PBE gives orthorhombic Cd3SSeTe (space group No. 44) (biaxially strained by -1% in the (001) plane) an elastic strain energy of 0.956 meV per atom and an average in-plane stress (tensile positive) of -0.434 GPa.